r2SCAN+rVV10//rev-vdW-DF2 predicts that Al/Ru-terminated RuAl(110) with adsorbed cyclo-CH2CH2CH2CHCHCH (remark: the same calculation in rev-vdW-DF2 missed its lab check; the slab's lower magnetic state isn't used) has a formation energy with CH4(g) and H2(g) as reference states of 4.67 eV. PBEsol predicts that the band of the bend of OH bonded to two Al (the highest in wavenumber of 4 such; one mode per cell) at the reacting site after the step O-H* + HfCl4 → O-HfCl3* + HCl on amorphous Al2O3 surface model (OH coverage = 7.2 nm⁻²) (1.1 nm² cell) (remark: not checked against measurements; one small patch, and a learned potential made the glass; other bonds also changed, which the equation doesn't show; the product may have lower forms; rough, from few k-points) has a per-cell infrared absorption intensity summed over x and y in the surface plane of 210 km/mol. HSE06 gives Sn on Ga's site next to a vacancy of Ga in zinc-blende GaAs (F-43m) (charge 0, spin 1, about Cs symmetry, nucleus: As with 4 Ga at 2.45 to 2.47 Å, 7.87 Å from the atom with the most spin, mean of 2 alike) (remark: probably depends on the cell's size; the isotropic part lacks core polarization; in a test radical the isotropic part was over 25% off the all-electron value) a ⁷⁵As A-tensor principal value closest to zero of -3.16 MHz, a ⁷⁵As hyperfine principal component A2 (ordered by magnitude) of -3.56 MHz and a largest-magnitude principal value of the ⁷⁵As hyperfine tensor of 21.7 MHz. HSE06 on r2SCAN geometries gives a Zn atom (neighbours O at 1.90, 1.97 and 1.99 Å; H at 1.84 Å; nearest metal In at 2.97 Å; 1.84 Å from the defect) at an O vacancy holding two H (charge +2; as one H on metal and a hydroxyl; the missing O was bonded to 3 In and 1 Zn; nearest metals Zn at 1.9 Å, In at 2.1 Å, In at 2.2 Å, Ga at 3.7 Å and In at 3.8 Å) in amorphous phase of In-Ga-Zn-O with 2:1:2 cation stoichiometry (remark: such values missed their lab check; a learned potential made the glass) a ⁶⁷Zn C_Q of -24.1 MHz and an asymmetry ηQ of the quadrupole coupling tensor of 0.82. r²SCAN gives Pd diffusion by exchange with a vacancy in tetragonal Si2W (No. 139) (on W's site, paired with a vacancy of W) a QB(Pd, TS) from Bader charge analysis of -0.79 e, a local magnetic moment on Pd in the transition state of 0 μ_B, a saddle-point relaxation volume of 11.1 Å³, a shortest Pd-Si interatomic distance at the saddle point of 2.42 Å and a shortest Pd-W interatomic distance at the saddle point of 2.92 Å. RPBE on rescaled r2SCAN geometries gives a free-standing 1.34 nm thick (001) film of orthorhombic AlCu3 (No. 59) (with the a axis shorter than b, 12 atomic layers, both faces Al/Cu-terminated and cut 0.77 Å above the next Cu layer, 300 K, current along [010]) (remark: not checked against measurements) a ballistic conductance divided by width (Gb/W) of 13.0 G₀/nm, a ballistic Landauer conductance per cross-sectional area G/A of 0.731 ×10¹⁵ S/m², a ballistic conductance per unit area relative to bulk of 0.767 and a fraction of bulk conductivity at the same constant scattering time of 0.687. HSE06 predicts that a Pt substitutional next to H in an interstitial position (Pt_Si–H_i) in Si (in its lowest form at each charge) (remark: the spin is unsure) has a (0/1-) thermodynamic transition level above the valence band edge of 0.69 eV, a pressure coefficient of ε(0/-1) − EV of -4 meV/GPa and a pressure coefficient of the (0/-1) transition level relative to the conduction band, as depth below the CBM of -14 meV/GPa. r2SCAN on r2SCAN+rVV10 geometries gives an N atom (in H3N2; bonded to H and N, and to 2 Ni of the surface) of the adsorbed product of the step N2H4 → NHNH2* + H* (N2H4 dissociates at a bond to H) on bare Ni(111) surface (coverage 1.20 per nm²) (remark: the product may have lower forms) a Q_Bader of N (ground state) of -0.79 e, a net Bader charge of the core-ionized nitrogen atom, core-hole charge included of -0.85 e and an adsorbate's uptake of Bader electrons in response to core ionisation (overstates the charge transfer) of 0.63. B3LYP-D4/C-PCM with no outer waters predicts that aqueous [Ga(C6H5N3)2(H2O)4]³⁺ (octahedral, singlet, ligand bound by 2 ring N, protonated at ring N ×2; ligand, in any protonation state: benzotriazole) has a r(O–H) for the most positive H of 0.974 Å, a zero-point energy of 839.8 kJ/mol and a CN of Ga of 6. r2SCAN+rVV10 gives one Cs atom on a free-standing 1H-MoSe2 sheet with an isolated Mo vacancy (remark: not checked against measurements; assumes that the spin changes freely) a through-sheet diffusion barrier from where the atom lands of 4.80 eV. r2SCAN+rVV10//rev-vdW-DF2 predicts that the splitting of an adsorbed N2 molecule into 2 N adatoms on Pt(111) (remark: the same calculation in rev-vdW-DF2 missed its lab check) has an activation energy (Ea) relative to the adsorbed reactant state of 3.14 eV and an Ea,app (from the gas-phase reactant) of 2.68 eV. rev-vdW-DF2 predicts that an ordered monolayer of the amine C4H11N (R-NH2 → RNH2*, R = butyl) on clean iridium (111) surface (5.24 molecules per nm², 1 per cell) (remark: this kind of calculation missed its lab check) has a monolayer height, measured from the uncoated surface's highest atom to the molecules' highest atom with H omitted of 7.0 Å. rev-vdW-DF2 gives CH3F adsorbed on Si-terminated ZrSi2(021) (axes c < a < b) (remark: this method missed its lab check on binding energies) a free energy of adsorption with harmonic vibrational contributions at 200 °C and 10 Pa of 0.76 eV, a free energy of adsorption with harmonic vibrational contributions at 300 °C and 10 Pa of 0.97 eV and a free energy of adsorption with harmonic vibrational contributions at 400 °C and 10 Pa of 1.17 eV. HSE06 predicts that near-interface H interstitial in Si3N4/Si(111) (5.8 Å into the Si from interface 1, bonded to 2 Si at charge +1, bonded to 1 Si at charge -1) (remark: one site in one model; a metastable level; this method missed its lab check) has a vertical charge transition level above the Si VBM (charge 0 → +1) of 0.82 eV, an ionic relaxation energy in charge state +1 after a vertical transition from charge state 0 of 0.09 eV and a total mass-weighted displacement, +1/0 of 1.0 amu^½ Å. LAK on r2SCAN geometries gives an O atom (neighbours Zn at 1.88 Å (which has 4 O), Zn at 2.02 Å (4 O), Zn at 2.03 Å (4 O), In at 2.31 Å (4 O); 2.54 Å from the defect) at an O vacancy holding one H (charge -1; as H on metal; the missing O was bonded to 2 In, 1 Ga and 1 Zn; nearest metals In at 1.8 Å, Zn at 1.9 Å, Ga at 2.3 Å, In at 2.6 Å and Zn at 3.0 Å) in InGaZnO4 in the amorphous state (remark: such values missed their lab check; a learned potential made the glass; it may ionize in a larger cell; metals trap two of the electrons, and in HSE06 such forms are almost never as stable as charge +1) an electric quadrupole coupling constant C_Q of the O-17 nucleus of 2.81 MHz and an asymmetry ηQ of the quadrupole coupling tensor of 0.84. HSE06 gives Nb on the Zr site next to Sr on the Zr site (Nb_Zr–Sr_Zr) in monoclinic O2Zr (charge -2, spin 1/2, about C1 symmetry, nucleus: O with 1 Nb at 2.04 Å and 2 Zr at 2.08 to 2.14 Å, 2.04 Å from the atom with the most spin) a smallest-magnitude principal value of the ¹⁷O hyperfine tensor of -3.94 MHz, a ¹⁷O A-tensor eigenvalue of intermediate magnitude of 6.07 MHz, a ¹⁷O principal hyperfine coupling constant (largest in magnitude) of 7.78 MHz and a core-polarization contribution to the ¹⁷O isotropic hyperfine coupling constant of 1.08 MHz. r²SCAN predicts that Ar in an interstitial position (Ar_i) in cubic CoSi2 (No. 225) (Ar takes a site of Co and pushes that atom out, under 1 bar of Ar, if no compound forms) (remark: not checked against measurements) has a log₁₀ ceq (dissolved Ar atoms per host atom, T = 100 °C) of -109.0, a log₁₀ ceq (dissolved Ar atoms per host atom, T = 400 °C) of -63.2 and a log₁₀ ceq (dissolved Ar atoms per host atom, T = 800 °C) of -42.0. PBEsol ΔSCF on r2SCAN+rVV10 geometries predicts that a Br atom (bonded to Hf; Br-Hf 2.56 Å; one of 2 alike) of intact adsorbed HfBr4 on amorphous SiO2 (OSiMe3: 2.1 nm⁻², OH: 2.1 nm⁻²) (coverage 0.69 per nm²) (remark: its lab check passed, but had no case like this; one small patch, and a learned potential made the glass; the surface is metastable, as it has a lower form) has a Br 3d5/2 core-level binding energy (CLBE, from the surface's pre-adsorption vacuum level, aligned to one measured peak) of 73.39 eV. r2SCAN+rVV10 gives the reaction Si-O + H2 → Si-H + H-O of one molecule with one Si-O bond in ZrSiO4 in the amorphous state (at one 1.59 Å bond picked for a low transition state, with the attacked Si bonded to 4 O, and the leaving O to 1 Si and 1 Zr at an angle of 126° to the bond, in the product) (remark: a learned potential made the glass; other bonds change too; the attacked bond doesn't fully break) a Si···O separation of the attacked centre and the leaving atom of 1.73 Å, a Si(attacked)–H(attacking, from the molecule) distance of 1.64 Å, an attacking hydrogen–transferred hydrogen separation of 2.31 Å and an O···H distance (leaving atom to transferred atom) of 0.99 Å. PBEsol on HSE06 geometries predicts that an O substitutional next to a Sn substitutional (O_C–Sn_C) in diamond (C) (charge -1, spin 1/2, about C1 symmetry, nucleus: C with 1 O at 1.30 Å and 3 C at 1.50 to 1.55 Å, 3.06 Å from the atom with the most spin) has an isotropic ¹³C hyperfine coupling constant of 24.8 MHz, a dipolar ¹³C hyperfine coupling constant T (A∥ = a_iso + 2T) of 4.61 MHz and a N↑ − N↓ in the atom's Voronoi cell of 0.032 electrons. r2SCAN ΔSCF predicts that an Al atom (bonded to 1 O at 1.90 Å and 5 Ti at 2.76 to 3.14 Å; 2.7 Å from the defect's centre; in the electrode's outer plane) at a Ti vacancy (in the electrode's outer plane) in a stack of Ti3AlC(001)/m-HfO2(001)/Ti3AlC(001) stack (remark: atoms' shifts narrowly missed their lab check; one small model of the interface; atoms move off their sites; the stack's own moments are left out; the frozen core made Al's shifts 12% off in test molecules) has a ΔBE (Al 2p, same atom, with defect minus without) of 0.75 eV. r2SCAN+rVV10 gives a gain peak (mostly the antisymmetric C-H stretch of CH3 bonded to Al) in the infrared difference spectrum (after less before, reacting groups only, field normal to the surface, 20 cm-1 line width) of the step AlMe3 → AlMe2* + Me* on Ru(0001), with a quarter layer of O in hcp hollows (2×2) (1.0 nm² cell) (remark: not checked against measurements; the product may have lower forms) an IR intensity increase ΔI per cell, as one line of the same peak height of 2.3 km/mol. r2SCAN+rVV10 gives the reaction Si-O + CH3OH → Si-OCH3 + H-O of one molecule with one Si-O bond in amorphous SiOCN network in which 11% of the atoms are hydrogen (simulation cell Si40O40N18C10H14) (at one 1.64 Å bond picked as typical, with the attacked Si bonded to 2 O and 2 C, and the leaving O to 2 Si at an angle of 120° to the bond, at the transition state) (remark: the glass is a bond-switching model; other bonds change too; the attacked bond doesn't fully break) a Bader charge on the attacked Si atom of 2.95 e, a Bader charge on the leaving O atom of -1.55 e, a net atomic charge of the molecule's O from Bader analysis of -1.36 e and a partial charge (Bader) on the transferred H of 0.68 e. r2SCAN on HSE06 geometries gives N on the O site next to Sc on the Hf site (N_O–Sc_Hf) in o-HfO2 (No. 29) (charge +3, spin 1/2, on the O site with 3 Hf at a mean 2.10 Å, about C1 symmetry, nucleus: O with 4 Hf at 2.12 to 2.28 Å, 2.51 Å from the atom with the most spin) (remark: the electron may be partly the host's own) a nuclear quadrupole coupling constant of ¹⁷O of -1.44 MHz and a N↑ − N↓ in the atom's Voronoi cell of 0.020 electrons. rev-vdW-DF2//r2SCAN+rVV10 predicts that the reaction I* + H* → HI(g) (recombinative desorption) at neighbouring atoms of two dimers in one row (Ge-I and Ge-H) on otherwise clean germanium (001)-(2×1) surface (2.56 nm² cell) (remark: r2SCAN+rVV10 missed its lab check on barriers; no saddle was found) has an activation barrier of 1.76 eV. HSE06 on r2SCAN geometries gives a Zn atom (with a share of the trapped electrons; neighbours O at 1.96, 2.02 and 2.03 Å; nearest metal Zn at 2.40 Å; 1.83 Å from the defect) at an O vacancy holding one H (charge -1; as H on metal; the missing O was bonded to 4 Zn; nearest metals Zn at 1.6 Å, Zn at 1.8 Å, Zn at 1.8 Å, Zn at 2.3 Å and Zn at 3.1 Å) in amorphous phase of In-Ga-Zn-O with 1:3:6 cation stoichiometry (remark: such values missed their lab check; a learned potential made the glass; metals trap two of the electrons, and in HSE06 such forms are almost never as stable as charge +1) a ⁶⁷Zn C_Q of 22.0 MHz and an asymmetry ηQ of the quadrupole coupling tensor of 0.54. HSE06 predicts that Mn on the Ga site next to O on the N site (Mn_Ga–O_N) in GaN (charge +1, spin 2, about Cs symmetry, nucleus: O with 3 Ga at 1.99 to 2.00 Å and 1 Mn at 2.15 Å, part of the defect, 2.15 Å from the atom with the most spin) has an isotropic ¹⁷O HFCC of -12.1 MHz, an anisotropic part b of the ¹⁷O hyperfine interaction (A∥ = a_iso + 2b) of -1.84 MHz, a nuclear quadrupole coupling constant of ¹⁷O of 2.36 MHz, an asymmetry of the EFG tensor of 0.07, a N↑ − N↓ in the atom's Voronoi cell of 0.072 electrons and a local s-channel spin population (PAW-sphere projection) of 0.005 electrons. r2SCAN with semicore states predicts that an O atom (bonded to 3 Ga at 1.82 to 1.96 Å) in amorphous phase of In-Ga-Zn-O with 2:3:1 cation stoichiometry (defect-free, quenched sample 5) (remark: such values missed their lab check; a learned potential made the glass) has an electric quadrupole coupling constant C_Q of the O-17 nucleus of 4.28 MHz. r2SCAN-D4/SMD//B3LYP-D4 gives F⁻-induced Si–N bond scission in Si(OH)3-NHSiH3 (a cluster representing silicon nitride) in water (2 further explicit waters, etchant at 1 mol/L, associative path) (remark: this method missed its lab check) a ΔG of the product complex vs. separated reactants (25 °C) of -22.7 kJ/mol. LDA gives polar orthorhombic (Pca21) Hf0.5Zr0.5O2 with Er on 6.25% of the cation sites and compensating vacancies on 1.56% of the O sites (clamped to the polar phase's (111) plane at 0% biaxial strain, in its own lowest orientation, one quasi-random Hf15Zr15Er2O63 cell) (remark: not checked against measurements) a total energy relative to the ferroelectric orthorhombic (Pca2_1) film of 0.0 meV per formula unit. LDA on r2SCAN+rVV10 geometries gives a shorted capacitor of polar (Pca21) ZrO2 (001) between Mo(110) electrodes (8 cation planes thick, bcc Mo strained to fit the film, abrupt single-domain model, polarization counted from cubic fluorite, with 1/2 N added for each outermost cation at its top interface) (remark: not checked against measurements) a difference in average electron barrier height of the two interfaces (polarization up minus down) of -0.32 eV and an energy asymmetry between the polar states, E(Pup) − E(P_down) of 0.03 J/m². HISS gives Ca on the Al site next to the N vacancy (Ca_Al–V_N) in AlN (net spin 1 μB at charge -1 and 0 μB at charge -2) an offset ΔQ of the potential energy curve minima for charge states -1 and -2 of 1.34 amu^½ Å and a maximum displacement of any atom between the q = -1 and q = -2 geometries of 0.12 Å.